DFT results

Q: What does LAK on r²SCAN geometries give for an O atom (bonded to 1 In and 2 Ga at 1.93 to 2.18 Å) in a-InGaZnO<sub>4</sub> obtained at a quenching rate of 270 K ps⁻¹ (defect-free, melt-quenched sample 1) (remark: such values missed their lab check; a learned potential made the glass)?
A: The oxygen-17 quadrupolar coupling C_Q is 4.08 MHz.